SrMg5Se5S (Cm) by r2SCAN → electron band mass 0.40 m_0
YF₃ (P3̄c1), (0001) facet, film 3.5 angstroms in thickness by HISS+SOC → ionisation energy 10.94 eV
Ag₂Ba (Cmmm), In substituting for Ag, on 1 of 16 sublattice sites by PBEsol → lattice constant a 4.813 Å, b-axis lattice constant 8.331 Å, c-axis lattice parameter 4.271 Å, average distance from the dopant site to its 3 nearest neighbors 2.772 Å, change in cell volume per atom 0.731 %
AuLiS₂ (C2/m), (100) facet, film 6.7 angstroms in thickness by BLYP → ionisation energy 5.82 eV
BiIrTh (F4̄3m), (110) facet, film 12.0 angstroms in thickness by HISS → ionisation energy 3.72 eV
RbCs₂I₃ (Immm), (100) facet, film 8.0 angstroms in thickness by PBEsol → CBM depth below vacuum 1.74 eV
Zn₄Ba₄N (I4/mmm) by r2SCAN → lattice constant a 7.918 Å, c-axis lattice parameter 8.672 Å
SiO₂ (Cmc2₁), N substituting for O (site 2 of 5), on 1 of 16 sublattice sites by PBEsol → energy of substitution 5.31 eV
Ti₂TeSe₆, Sb substituting for Te in a sheet, on 1 of 5 sublattice sites by r2SCAN+D3(BJ) (remark: doubtful: it includes the strain energy of another functional's geometry) → energy of substitution -0.63 eV
InTi₅ (P6̄2m), neutral missing In atom, 36 atoms per supercell by LDA → N(E) within ~0.4 eV of E_F 1.347 states/eV per atom
AlCu₃La₂ (P6₃/mmc), (101̄0) facet, film 9.6 angstroms in thickness by HSE06 → electron work function 2.22 eV
BaCuSi (P-6m2), Mn substituting for Cu, 1 in 12 by LDA (remark: doubtful: it includes the strain energy of another functional's geometry) → energy of substitution 1.13 eV
TaS₅ (P2₁/m), isolated sheet, N = 2 layers by HSE06+D3(BJ) (remark: doubtful) → electron work function 4.90 eV
MgLa3Pt2AuIn2 (Amm2) by PBEsol → lowest zone-centre optic mode frequency (negative when imaginary) 61.44 1/cm
PbCs₂O₂ (P1̄) by r2SCAN → atomic volume 28.9 Å^3/atom
Os₂Ba₆N₆O (R3̄) by HISS (remark: doubtful: the cell isn't fully relaxed) → magnetization M 0.13 μ_B/atom
ZnBi2MnO6 (R3), neutral Bi vacancy (site 2 of 2), 30-atom cell, from the pure elements by r2SCAN+rVV10 → formation energy 5.96 eV
Na₁₂P₄SbSe₁₅ (R3m) by PBEsol → largest on-site spin moment 0.251 Bohr magnetons
Rb3NaW2O8 (P-3m1), As substituting for O (2-fold site), 1 in 16 by PBEsol → net magnetic moment of the simulation cell (spin only) 1 Bohr magnetons, largest on-site spin moment 0.385 Bohr magnetons
Cr₄V₃ (R3̄), Ti substituting for Cr (next to 8 Cr), on 1 of 16 sublattice sites by rMS-RPBEl → N(E) within ~0.4 eV of E_F 1.045 states/eV per atom
Ba₃NaSbO₆ (R3̄c) by DD-PBE0 → computed maximum gap around the Fermi energy 5.631 eV, computed gap between the highest occupied and lowest unoccupied levels 5.631 eV
Al₄Au₈Y (P1̄) by r2SCAN → N(E) within ~0.4 eV of E_F 0.323 states/eV per atom
In₂CdO₄ (I4₁/amd), Co substituting for Cd, on 1 of 4 sublattice sites by r2SCAN → lattice constant a 6.458 Å, c-axis lattice parameter 9.140 Å, average distance from the dopant site to its 4 nearest neighbors 2.056 Å, change in cell volume per atom -2.106 %
ZnCu₂GeS₂Te₂ (Fmm2) by r2SCAN → N(E) within ~0.4 eV of E_F 0.118 states/eV per atom